Simulation summary

compound; symmetry; method; result
Ti4TaCo5; P4/mmm; DFT-PBEsol; "ρ_calc 8.638 g/cm^3; mean distance to the closest neighbouring atom 2.522 angstrom; a 2.891 angstrom; cell length c 15.35 angstrom; Ta-site bond length averaged over the 14 nearest neighbours 2.831 angstrom"
CdMg2O3; I4/mmm; DFT-PBEsol; "ρ_calc 5.315 g/cm^3; mean distance to the closest neighbouring atom 2.109 angstrom; a 3.146 angstrom; cell length c 13.20 angstrom; Cd-site bond length averaged over the 6 nearest neighbours 2.252 angstrom"
Pt2ZrSe3Te3; P3m1; r2SCAN+D3(BJ); "ρ_calc 8.326 g/cm^3; mean distance to the closest neighbouring atom 2.669 angstrom; a 3.849 angstrom; cell length c 17.11 angstrom; Zr-site bond length averaged over the 6 nearest neighbours 2.880 angstrom"
PbZrO4; Cmmm; DFT-r2SCAN; "ρ_calc 7.419 g/cm^3; mean distance to the closest neighbouring atom 2.118 angstrom; a 6.981 angstrom; b-axis length 7.022 angstrom; cell length c 3.309 angstrom; Pb-site bond length averaged over the 6 nearest neighbours 2.175 angstrom"